MgNiAl2 intermetallic [Pnma] was studied in r2SCAN, where its Fermi-level density of states equals 0.22 per eV per atom. Within r2SCAN, As1 Cd1 Na1 O4 [Pnma] is found to have a formation enthalpy of -1.65 eV atom⁻¹. Within r2SCAN+U, Mg2Mn3O8 [C2/m] is found to have an effective mass of electrons along the crystallographic b axis of 3.5 m0, a conduction-band effective mass along the bc-plane normal of 3.5 m0 and an electron effective mass along c of 4.1 m0. Bi2CuMnSe5 [Cmc21] was studied in r2SCAN+rVV10, where its calculated band gap including spin-orbit coupling equals 0.00 eV. Within r2SCAN, YNiPd2Ga4 intermetallic [R-3m] is found to have a ρλ product along the least favorable axis of 27.3 ×10⁻¹⁶ Ω m². Ti5Co4Ir [P4/mmm] was studied in r2SCAN, where its ρλ product along the least favorable axis equals 51.2 ×10⁻¹⁶ Ω m². Mg6Pt5Ga intermetallic [Immm] was studied in r2SCAN, where its DOS at the Fermi level (SOC included) equals 0.27 per eV per atom. Within r2SCAN+rVV10, CuAl2Cl8 (copper(II) tetrachloroaluminate) [P2_1/c] is found to have an elastic modulus c11 of 14.9 GPa, an elastic modulus c12 of 9.1 GPa, an elastic modulus c13 of 4.6 GPa, an elastic modulus c22 of 21.0 GPa, an elastic modulus c23 of 7.4 GPa and an elastic modulus c33 of 28.7 GPa.